the gas-phase ion-pair formation e⁻ + CH2OMe → OCH3⁺ (rearranged) + CH2⁻ + e⁻, parent molecule: methoxymethyl radical | r2SCAN-D4//ωB97X-D3(BJ) (remark: not checked against measurements) | thermochemical threshold energy at 0 K 10.81 eV
gas-phase dissociative electron attachment e⁻ + ZnEt(SiMe3) → Zn(SiMe3) + C2H5⁻ | PBE0-D3(BJ)//ωB97X-D3(BJ) (remark: not checked against measurements) | thermochemical threshold energy at 0 K 2.93 eV
electron-attachment-induced OAc loss from gas-phase TaCl$_4$(OAc) giving TaCl$_4$⁻ | ωB97M-V//ωB97X-D3(BJ) (remark: not checked against measurements; a ground state's spin is unsure) | thermochemical threshold energy at 0 K 2.39 eV
gas-phase dissociative ionization e⁻ + ZrCpCl3 → ZrCl3⁺ + Cp + 2 e⁻ | ωB97M-V//ωB97X-D3(BJ) (remark: not checked against measurements) | thermochemical threshold energy at 0 K 12.11 eV
gas-phase dissociative electron attachment e⁻ + GaMe3(SMe2) → GaMe2(SMe2)⁻ (as loosely held pieces) + CH3 | PBE0-D3(BJ)//ωB97X-D3(BJ) (remark: not checked against measurements) | thermochemical threshold energy at 0 K 2.55 eV
gas-phase dissociative electron attachment e⁻ + AlHEt → AlH + C2H5⁻ | r2SCAN-D4//ωB97X-D3(BJ) (remark: not checked against measurements) | thermochemical threshold energy at 0 K 2.27 eV
dissociative electron attachment to gas-phase CHCl$_3$ yielding H⁻ and CCl$_3$ | CCSD(T)//ωB97X-D3(BJ) (remark: not checked against measurements) | thermochemical threshold energy at 0 K 3.25 eV
gas-phase dissociative electron attachment e⁻ + Mg(NH2)(OtBu) → Mg(OtBu) + NH2⁻ | ωB97M-V//ωB97X-D3(BJ) (remark: not checked against measurements) | thermochemical threshold energy at 0 K 2.97 eV
electron-attachment-induced OH loss from gas-phase ZrCl$_2$(OH) giving ZrCl$_2$⁻ | B2GP-PLYP-D3(BJ)//ωB97X-D3(BJ) (remark: not checked against measurements) | thermochemical threshold energy at 0 K 4.25 eV
electron-impact ion-pair formation from gas-phase RhOCl2 giving RhCl2⁺ and O⁻ | ωB97M-V//ωB97X-D3(BJ) (remark: not checked against measurements; unsure, as CCSD(T) disagrees; a ground state's spin is unsure) | thermochemical threshold energy at 0 K 11.99 eV
dissociative electron attachment to gas-phase TaOF yielding TaO⁻ + F | CCSD(T)//ωB97X-D3(BJ) (remark: not checked against measurements) | thermochemical threshold energy at 0 K 4.98 eV
gas-phase dissociative ionization e⁻ + TeCl(OMe) → TeCl⁺ + OCH3 + 2 e⁻ | CCSD(T)//ωB97X-D3(BJ) (remark: not checked against measurements) | thermochemical threshold energy at 0 K 11.15 eV
the gas-phase dissociative ionization e⁻ + ZrCp(NH2) → ZrCp⁺ + NH2 + 2 e⁻ | B2GP-PLYP-D3(BJ)//ωB97X-D3(BJ) (remark: not checked against measurements) | thermochemical threshold energy at 0 K 9.85 eV
e + Nb(SH) → Nb+ + SH- + e (ion-pair production, gas phase) | CCSD(T)//ωB97X-D3(BJ) (remark: not checked against measurements; an atom's spin-orbit lowering may be too small) | thermochemical threshold energy at 0 K 8.08 eV
gas-phase dissociative ionization e⁻ + ZrCl3(OMe) → ZrCl2(OMe)⁺ + Cl + 2 e⁻ | B2GP-PLYP-D3(BJ)//ωB97X-D3(BJ) (remark: not checked against measurements) | thermochemical threshold energy at 0 K 12.14 eV
electron-impact ion-pair formation from gas-phase GeF(OH) yielding GeF⁺ and OH⁻ | CCSD(T)//ωB97X-D3(BJ) (remark: not checked against measurements) | thermochemical threshold energy at 0 K 10.37 eV
gas-phase dissociative ionization e⁻ + Rh(OMe) → Rh⁺ + OCH3 + 2 e⁻ | CCSD(T)//ωB97X-D3(BJ) (remark: not checked against measurements; an atom's spin-orbit lowering may be too small) | thermochemical threshold energy at 0 K 9.99 eV
dissociative electron attachment to gas-phase InCl(NH$_2$) yielding Cl⁻ and In(NH$_2$) | CCSD(T)//ωB97X-D3(BJ) (remark: not checked against measurements) | thermochemical threshold energy at 0 K -1.34 eV
gas-phase DEA channel Ir(NH$_2$)$_3$ + e⁻ → Ir(NH$_2$)$_2$ + NH$_2$⁻ | r2SCAN-D4//ωB97X-D3(BJ) (remark: not checked against measurements; includes a large, rough spin-orbit shift) | thermochemical threshold energy at 0 K 2.88 eV
the gas-phase dissociative ionization e⁻ + ZnH(hmds) → ZnH + hmds⁺ (rearranged) + 2 e⁻, hmds: bis(trimethylsilyl)amido | r2SCAN-D4//ωB97X-D3(BJ) (remark: not checked against measurements) | thermochemical threshold energy at 0 K 9.61 eV
ionizing electron–AlH(SiH$_3$) collision in the gas phase that yields the AlH cation, a neutral SiH$_3$ fragment and 2 free electrons | B2GP-PLYP-D3(BJ)//ωB97X-D3(BJ) (remark: not checked against measurements) | thermochemical threshold energy at 0 K 9.66 eV
gas-phase DEA reaction SiFBrI2 + e⁻ → SiFI2 + Br⁻ | B2GP-PLYP-D3(BJ)//ωB97X-D3(BJ) (remark: not checked against measurements) | thermochemical threshold energy at 0 K 0.51 eV
gas-phase dissociative ionization e⁻ + YMeCl2 → YMeCl⁺ + Cl + 2 e⁻ | ωB97M-V//ωB97X-D3(BJ) (remark: not checked against measurements) | thermochemical threshold energy at 0 K 11.52 eV
gas-phase ion-pair formation e⁻ + Si(NMe2) → Si⁺ + NMe2⁻ + e⁻ | PBE0-D3(BJ)//ωB97X-D3(BJ) (remark: not checked against measurements) | thermochemical threshold energy at 0 K 11.66 eV